1. ordered CoAgSi1.5Ge0.5 (Pm, no. 6): PBE (remark: doubtful: it includes the strain energy of another functional's geometry) ΔE_mix vs. Pmc21 CoAgSi2 and Pmc21 CoAgGe2 -4.009 meV/atom